DFT results

Formula  Space group  System  Theory  Remark  IP [eV]
lead cadmium tin sulfide PbCdSn2S4  Pm  two-dimensional crystal, 1 layer  rVV10  doubtful  3.94
MgHN  Ama2  (110) surface, 7.0 Å film  LAK  -  4.86
rubidium lanthanum selenide RbLaSe2  R-3m  (11-20) slab, 13.2 Å film  HSE06  -  4.80
NiBa2B2O6(010)  C2/m  7.9 Å film  AM05  -  4.12
cadmium iodide CdI2  P-3m1  two-dimensional crystal, 1 layer  HSE06+D3  -  7.01
CdHgS2  P-4m2  (100) surface, 6.2 Å film  PBEsol  -  5.67
beryllium silver tin telluride BeAg2SnTe4  I-42m  (100) slab, 12.1 Å film  PBEsol  -  4.92
ordered AlAs0.4Sb0.6(010)  Cm  6.3 Å film  HSE06  -  5.49
yttrium aluminum nitride YAlN2  Pna21  (010) slab, 3.5 Å film  sX-LDA  -  4.18
francium sodium phosphide FrNa2P  Pmmn  (100) slab, 9.9 Å film  HSE06  -  2.92
ordered PbS0.25Se0.75(100)  P21/m  8.6 Å film  WC  -  4.62
Cs3F2Cl(10-10)  P-3m1  11.4 Å film  PBEsol+D3(BJ)  -  4.96